Relaxed structures from a DFT study of Ni on In's site at the In core of the 90° Shockley partial in InP (F-43m)

They can include metastable forms and reference structures, such as a clean host or a free molecule. Learned potentials proposed many of the starting structures, and made any amorphous part.

The defect in the dipole's cell (In287NiP288, net moment 1 μB), relaxed in r2SCAN:
576
Lattice="20.4103 -20.5032 0.021 22.9027 20.5032 -0.0398 0 0 16.707" pbc="T T T"
P 11.417 -10.668 0.022
P 28.303 -7.267 -0.002
In 30.702 -6.435 0.021
In 8.969 -6.348 0.012
P 30.781 -3.867 0.006
P 37.695 -3.929 -0.002
P 8.884 -3.785 0.012
In 3.974 -2.979 0.009
In 1.129 0.431 0.003
P 14.88 2.825 0.021
P 36.88 2.937 -0.008
In 24.467 3.863 -0.017
P 17.393 6.371 -0.001
P 24.59 6.419 -0.009
P 31.88 6.359 0.038
In 19.788 7.239 -0.01
In 27.012 7.268 -0.002
In 34.305 7.252 -0.008
P 12.653 9.788 -0.016
P 19.825 9.801 0.001
P 27.055 9.831 -0.007
In 15.045 10.625 0.029
In 22.221 10.677 -0.011
In 29.475 10.694 0.006
P 22.181 13.24 -0.016
P 29.455 13.261 -0.015
In 17.393 14.025 -0.006
In 24.586 14.1 -0.022
In 19.642 17.494 -0.032
P 3.558 -0.44 0.071
In 8.389 0.441 0.079
Ni 14.792 0.59 0.141
In 31.861 3.78 0.111
P 15.007 13.175 0.086
In 33.183 -3.089 0.287
P 33.931 -0.616 0.9
In 12.367 0.647 1.528
P 36.005 -0.629 1.742
P 12.732 -3.743 1.932
In 12.667 -6.315 2.03
In 15.211 -2.854 2.023
P 30.044 -0.5 2.003
P 22.913 -0.427 2.047
P 15.57 -0.289 1.993
In 18.062 0.444 2.024
In 25.359 0.444 1.986
In 40.857 0.449 2.039
P 11.478 3.029 2.015
In 6.774 3.899 2.039
In 13.836 3.944 2.046
In 9.073 7.277 2.029
In 23.231 17.513 2.048
P 22.854 20.06 2.045
P 17.63 -17.505 2.089
In 20.043 -16.645 2.094
P 19.914 -14.091 2.092
P 27.089 -14.059 2.067
In 15.031 -13.264 2.097
In 22.323 -13.24 2.09
P 15.036 -10.685 2.092
P 22.286 -10.683 2.086
P 29.451 -10.683 2.076
In 31.862 -9.904 2.086
In 10.21 -9.767 2.114
In 17.46 -9.811 2.092
In 24.685 -9.822 2.086
P 31.845 -7.365 2.091
P 24.719 -7.267 2.082
P 10.225 -7.182 2.103
P 17.511 -7.241 2.09
In 19.941 -6.398 2.086
In 27.119 -6.424 2.082
P 27.224 -3.865 2.071
P 5.238 -3.81 2.107
P 20.088 -3.839 2.088
In 36.514 -3.142 2.101
In 22.512 -2.969 2.073
In 29.62 -3.042 2.091
In 7.665 -2.911 2.139
In 4.832 0.433 2.12
P 4.411 2.977 2.072
P 18.45 2.981 2.064
P 25.692 2.99 2.057
In 35.544 3.721 2.079
In 20.852 3.844 2.065
In 28.15 3.822 2.069
P 35.507 6.318 2.068
P 20.985 6.402 2.08
P 28.235 6.39 2.079
P 13.853 6.474 2.079
In 30.67 7.237 2.13
In 16.253 7.263 2.088
In 23.387 7.275 2.078
P 16.249 9.808 2.112
P 23.431 9.836 2.079
P 30.701 9.819 2.094
In 18.638 10.66 2.09
In 25.843 10.698 2.079
P 18.588 13.214 2.092
P 25.816 13.261 2.07
In 20.974 14.086 2.074
In 28.234 14.131 2.076
P 20.843 16.643 2.056
In 34.225 -6.542 2.221
P 7.302 -0.366 2.236
P 33.03 2.883 2.249
P 34.165 -4.002 2.408
In 32.347 0.415 2.647
P 12.365 -0.441 3.9
In 28.818 0.425 4.034
In 37.09 0.427 3.992
P 16.397 -3.751 4.148
In 11.641 -2.902 4.089
P 19.237 -0.41 4.149
P 26.43 -0.44 4.12
P 39.572 -0.436 4.057
In 1.156 0.435 4.147
In 21.7 0.438 4.132
P 22.052 2.985 4.147
P 36.851 2.971 4.148
P 7.893 3.104 4.146
In 39.293 3.84 4.13
In 10.293 3.919 4.117
In 24.476 3.851 4.144
P 10.264 6.465 4.114
P 24.446 16.653 4.141
In 19.641 17.526 4.132
P 21.237 -17.517 4.181
In 23.639 -16.661 4.183
P 16.277 -14.103 4.179
P 23.51 -14.107 4.179
In 25.905 -13.251 4.173
In 18.698 -13.241 4.178
P 11.42 -10.68 4.193
P 18.674 -10.68 4.173
P 25.854 -10.699 4.173
In 28.252 -9.875 4.168
In 13.835 -9.767 4.172
In 21.09 -9.828 4.173
P 21.137 -7.269 4.169
P 28.248 -7.332 4.172
P 13.86 -7.183 4.151
In 30.661 -6.596 4.185
In 23.542 -6.403 4.168
In 16.299 -6.328 4.161
In 9.029 -6.242 4.196
P 30.639 -4.072 4.164
P 37.706 -3.903 4.202
P 23.68 -3.846 4.16
P 9.065 -3.636 4.204
In 3.948 -2.985 4.184
In 18.873 -2.954 4.159
In 26.085 -2.988 4.157
P 3.568 -0.44 4.164
P 29.348 2.945 4.179
P 14.925 2.992 4.153
In 17.312 3.838 4.169
P 17.408 6.396 4.182
P 24.602 6.415 4.158
P 31.876 6.35 4.241
In 34.308 7.236 4.163
In 12.658 7.28 4.167
In 19.801 7.252 4.172
In 27.023 7.277 4.162
P 12.643 9.821 4.172
P 19.829 9.809 4.176
P 27.074 9.847 4.162
In 15.051 10.61 4.209
In 22.223 10.679 4.169
In 29.497 10.729 4.174
P 22.178 13.238 4.162
P 29.508 13.311 4.159
In 17.395 14.042 4.186
In 24.581 14.097 4.156
In 14.73 0.425 4.283
In 31.844 3.771 4.331
P 15.028 13.151 4.262
In 8.362 0.585 4.395
In 32.924 -3.125 4.487
P 32.246 -0.635 5.126
In 10.845 0.593 5.649
P 30.165 -0.634 5.946
P 36.125 -0.501 6.138
In 40.831 0.434 6.147
P 17.518 -7.234 6.238
P 20.089 -3.836 6.235
In 29.581 -3.13 6.237
In 22.513 -2.97 6.244
P 22.9 -0.427 6.219
In 25.318 0.459 6.224
P 11.446 3.033 6.188
P 25.671 3.002 6.243
In 20.887 3.843 6.246
In 13.827 3.878 6.248
In 28.113 3.852 6.238
P 13.835 6.429 6.248
In 9.072 7.268 6.215
In 23.4 7.268 6.249
P 25.803 13.243 6.243
In 20.975 14.097 6.247
In 28.218 14.104 6.241
P 20.839 16.657 6.225
In 23.229 17.526 6.227
P 22.866 20.077 6.192
P 17.606 -17.516 6.261
In 20.025 -16.658 6.267
P 19.903 -14.099 6.27
P 27.086 -14.067 6.275
In 15.073 -13.222 6.268
In 22.314 -13.25 6.268
P 15.053 -10.656 6.255
P 22.276 -10.69 6.265
P 29.452 -10.686 6.257
In 31.855 -9.882 6.286
In 10.215 -9.771 6.281
In 17.476 -9.798 6.256
In 24.676 -9.83 6.259
P 24.704 -7.275 6.26
P 31.845 -7.34 6.297
P 10.23 -7.185 6.279
In 27.107 -6.45 6.262
In 19.946 -6.394 6.25
In 12.67 -6.305 6.264
P 27.186 -3.896 6.258
P 5.203 -3.846 6.265
P 12.739 -3.721 6.272
In 36.508 -3.05 6.275
In 7.614 -2.925 6.269
In 15.244 -2.918 6.297
P 6.997 -0.437 6.326
In 4.63 0.425 6.303
In 18.128 0.436 6.303
P 4.389 2.983 6.259
P 18.485 2.981 6.258
In 35.638 3.843 6.279
In 6.765 3.886 6.259
P 20.999 6.403 6.257
P 28.224 6.412 6.258
P 35.556 6.404 6.254
In 16.232 7.252 6.272
In 30.657 7.263 6.305
P 16.243 9.8 6.297
P 23.433 9.828 6.254
P 30.698 9.837 6.269
In 18.636 10.651 6.264
In 25.844 10.683 6.251
P 18.596 13.204 6.265
In 34.237 -6.531 6.365
P 33.216 2.939 6.43
P 34.191 -3.986 6.483
P 15.683 -0.389 6.461
In 33.842 0.462 6.82
P 10.584 -0.441 8.021
P 26.612 -0.427 8.244
In 29.105 0.435 8.185
In 37.366 0.403 8.171
In 25.899 -13.204 8.349
P 25.874 -10.654 8.349
In 28.279 -9.822 8.342
P 21.129 -7.255 8.347
P 13.894 -7.234 8.326
In 16.334 -6.395 8.347
In 23.54 -6.394 8.347
P 16.481 -3.844 8.341
P 23.682 -3.83 8.338
In 18.925 -2.986 8.343
In 26.09 -2.958 8.337
In 11.272 -2.909 8.264
P 19.369 -0.454 8.333
P 39.758 -0.449 8.284
In 21.766 0.443 8.321
P 36.881 2.936 8.346
P 7.936 2.977 8.326
P 22.07 2.991 8.339
P 29.379 2.976 8.307
P 15.008 3.116 8.349
In 10.293 3.893 8.278
In 24.484 3.866 8.337
In 39.298 3.853 8.326
P 10.255 6.441 8.301
P 24.597 6.421 8.345
In 34.303 7.249 8.346
In 12.653 7.255 8.335
In 19.833 7.286 8.348
P 12.648 9.796 8.342
P 27.052 9.827 8.347
In 22.238 10.696 8.343
P 29.441 13.246 8.339
P 22.185 13.254 8.338
In 17.394 14.028 8.349
In 24.59 14.107 8.332
P 24.458 16.663 8.316
In 19.643 17.497 8.322
P 21.222 -17.519 8.358
In 23.621 -16.657 8.363
P 16.282 -14.091 8.362
P 23.513 -14.097 8.358
In 18.702 -13.229 8.36
P 11.415 -10.671 8.375
P 18.67 -10.664 8.353
In 13.842 -9.802 8.351
In 21.088 -9.817 8.352
P 28.302 -7.267 8.351
In 8.952 -6.37 8.37
In 30.704 -6.438 8.377
P 30.781 -3.869 8.361
P 37.696 -3.926 8.352
P 8.854 -3.815 8.37
In 3.968 -2.978 8.361
P 3.543 -0.44 8.429
In 1.118 0.43 8.361
In 8.198 0.402 8.396
In 17.382 3.907 8.351
P 17.443 6.45 8.357
P 31.878 6.358 8.39
In 27.016 7.266 8.352
P 19.843 9.837 8.355
In 15.043 10.629 8.385
In 29.472 10.684 8.361
P 15.008 13.178 8.44
In 31.858 3.778 8.463
In 33.184 -3.09 8.64
In 14.553 0.607 8.567
P 33.932 -0.617 9.254
In 12.062 0.597 9.809
P 36.005 -0.628 10.096
P 12.756 -3.723 10.279
In 25.375 0.447 10.342
P 17.632 -17.505 10.445
P 19.915 -14.089 10.447
P 27.086 -14.066 10.422
In 22.324 -13.239 10.446
P 15.036 -10.687 10.446
P 22.284 -10.681 10.439
P 29.449 -10.678 10.429
In 17.462 -9.815 10.449
In 24.685 -9.82 10.44
P 31.846 -7.367 10.449
P 24.715 -7.263 10.434
In 19.94 -6.4 10.442
In 27.117 -6.422 10.434
In 12.674 -6.299 10.381
P 27.219 -3.862 10.423
P 20.092 -3.841 10.445
In 22.515 -2.965 10.428
In 29.617 -3.041 10.443
In 15.282 -2.924 10.411
P 30.036 -0.497 10.354
P 22.935 -0.424 10.41
In 18.282 0.427 10.447
In 40.864 0.45 10.4
P 4.395 2.974 10.426
P 11.426 3.037 10.364
P 18.508 2.984 10.435
P 25.699 2.994 10.416
In 35.543 3.72 10.432
In 28.154 3.824 10.425
In 6.759 3.889 10.39
In 13.786 3.945 10.411
In 20.897 3.855 10.434
P 35.506 6.317 10.422
P 21.004 6.413 10.437
P 28.238 6.392 10.435
P 13.841 6.478 10.439
In 9.065 7.285 10.38
In 16.245 7.264 10.447
In 23.403 7.282 10.436
P 23.437 9.841 10.434
P 30.704 9.82 10.449
In 18.636 10.664 10.446
In 25.847 10.699 10.434
P 18.588 13.218 10.447
P 25.814 13.261 10.425
In 20.975 14.089 10.43
In 28.23 14.128 10.43
P 20.843 16.646 10.412
In 23.232 17.515 10.405
P 22.864 20.064 10.416
In 20.045 -16.644 10.452
In 15.03 -13.266 10.451
In 31.862 -9.908 10.45
In 10.214 -9.765 10.469
P 10.233 -7.18 10.455
P 17.511 -7.247 10.457
P 5.226 -3.815 10.461
In 36.515 -3.142 10.456
In 7.651 -2.918 10.495
P 15.915 -0.442 10.471
In 4.801 0.43 10.493
In 30.672 7.239 10.485
P 16.246 9.811 10.468
In 34.226 -6.542 10.576
P 7.256 -0.379 10.62
P 33.028 2.883 10.601
P 34.166 -4.003 10.763
In 32.342 0.415 10.998
P 12.358 -0.436 12.178
In 37.089 0.428 12.346
In 11.65 -2.888 12.44
P 39.571 -0.437 12.412
In 28.819 0.427 12.392
In 10.258 3.95 12.449
P 21.242 -17.518 12.54
In 23.645 -16.663 12.546
P 16.278 -14.103 12.533
P 23.512 -14.108 12.535
In 25.908 -13.253 12.529
In 18.698 -13.241 12.534
P 11.421 -10.679 12.549
P 18.674 -10.68 12.532
P 25.854 -10.7 12.526
In 28.251 -9.874 12.523
In 13.835 -9.765 12.524
In 21.09 -9.827 12.528
P 21.136 -7.268 12.526
P 28.246 -7.331 12.525
P 13.863 -7.182 12.502
In 30.659 -6.595 12.539
In 23.541 -6.4 12.522
In 16.306 -6.339 12.542
In 9.034 -6.238 12.546
P 30.638 -4.07 12.516
P 23.679 -3.843 12.517
In 3.951 -2.984 12.541
In 18.888 -2.958 12.525
In 26.084 -2.985 12.512
P 26.431 -0.437 12.484
In 1.172 0.435 12.523
In 21.771 0.438 12.53
P 29.35 2.947 12.536
P 14.923 2.969 12.473
P 22.07 2.989 12.524
P 36.852 2.971 12.502
P 7.88 3.088 12.497
In 17.306 3.829 12.513
In 39.294 3.84 12.485
In 24.488 3.856 12.509
P 17.406 6.39 12.531
P 24.608 6.419 12.519
P 10.256 6.487 12.47
In 34.308 7.237 12.517
In 12.663 7.262 12.542
In 19.798 7.25 12.522
In 27.028 7.28 12.52
P 12.645 9.808 12.536
P 19.828 9.807 12.528
P 27.078 9.85 12.518
In 22.223 10.679 12.523
In 29.5 10.733 12.528
P 22.179 13.238 12.517
P 29.511 13.314 12.512
In 17.395 14.041 12.542
In 24.582 14.098 12.511
P 24.448 16.655 12.497
In 19.641 17.526 12.488
P 37.706 -3.905 12.557
P 16.418 -3.773 12.559
P 9.071 -3.634 12.55
P 3.59 -0.436 12.565
P 19.343 -0.429 12.586
In 14.751 0.393 12.566
P 31.877 6.351 12.597
In 15.049 10.608 12.566
P 15.027 13.15 12.618
In 8.403 0.574 12.746
In 31.845 3.772 12.685
In 32.923 -3.125 12.84
P 32.246 -0.635 13.478
In 10.917 0.602 13.969
P 30.167 -0.633 14.301
P 36.123 -0.502 14.49
In 40.829 0.435 14.503
P 11.426 3.055 14.504
P 17.608 -17.516 14.616
In 20.028 -16.659 14.623
P 19.904 -14.1 14.624
P 27.091 -14.07 14.631
In 22.315 -13.25 14.623
In 15.073 -13.22 14.622
P 15.053 -10.654 14.609
P 22.277 -10.691 14.619
P 29.452 -10.683 14.614
In 31.856 -9.881 14.642
In 10.217 -9.764 14.635
In 17.476 -9.8 14.618
In 24.676 -9.83 14.611
P 24.705 -7.276 14.613
P 10.237 -7.177 14.63
P 17.522 -7.238 14.614
In 27.107 -6.451 14.616
In 19.949 -6.396 14.613
In 12.678 -6.293 14.612
P 27.186 -3.897 14.612
P 5.217 -3.837 14.619
P 20.093 -3.841 14.606
P 12.758 -3.714 14.614
In 29.58 -3.128 14.59
In 36.507 -3.05 14.628
In 22.516 -2.974 14.608
In 7.631 -2.919 14.62
P 22.924 -0.434 14.622
In 18.044 0.422 14.641
In 25.334 0.459 14.601
P 4.408 2.98 14.621
P 18.45 2.966 14.612
P 25.677 3.003 14.607
In 13.84 3.784 14.614
In 20.853 3.835 14.605
In 35.638 3.844 14.632
In 6.784 3.883 14.618
In 28.118 3.854 14.597
P 13.842 6.36 14.609
P 20.986 6.396 14.61
P 28.227 6.415 14.616
P 35.557 6.405 14.607
In 16.22 7.233 14.623
In 9.074 7.272 14.579
In 23.39 7.265 14.605
P 23.43 9.826 14.608
P 30.701 9.841 14.624
In 18.631 10.64 14.619
In 25.842 10.685 14.606
P 18.594 13.194 14.619
P 25.809 13.246 14.597
In 20.973 14.092 14.602
In 28.225 14.111 14.594
P 20.839 16.653 14.58
In 23.229 17.523 14.583
P 22.863 20.074 14.552
P 31.845 -7.34 14.651
In 34.236 -6.531 14.719
In 15.243 -2.815 14.665
P 7.105 -0.416 14.745
In 4.71 0.426 14.688
In 30.659 7.267 14.66
P 16.239 9.784 14.65
P 34.189 -3.986 14.837
P 33.217 2.94 14.784
P 15.561 -0.263 14.874
In 33.841 0.463 15.172
P 10.869 -0.365 16.408
In 29.114 0.434 16.544
In 37.362 0.404 16.523
In 11.313 -2.894 16.609
P 39.75 -0.452 16.634
P 26.626 -0.432 16.613
In 10.335 3.893 16.63
P 21.231 -17.518 16.713
In 23.632 -16.658 16.718
P 16.281 -14.09 16.715
P 23.515 -14.099 16.711
In 18.702 -13.232 16.714
In 25.899 -13.203 16.701
P 18.672 -10.669 16.71
P 25.874 -10.653 16.701
In 13.843 -9.797 16.704
In 21.089 -9.82 16.707
In 28.279 -9.823 16.699
P 21.134 -7.26 16.705
P 13.893 -7.228 16.679
In 16.323 -6.362 16.702
In 23.544 -6.399 16.703
P 16.46 -3.803 16.701
P 23.688 -3.838 16.697
In 18.911 -2.976 16.699
In 26.094 -2.962 16.693
P 19.295 -0.44 16.691
In 21.708 0.44 16.684
P 7.973 2.992 16.691
P 22.048 2.986 16.691
P 29.383 2.975 16.663
In 17.234 3.807 16.687
In 39.296 3.854 16.678
P 10.27 6.44 16.659
In 12.67 7.245 16.676
P 24.463 16.659 16.669
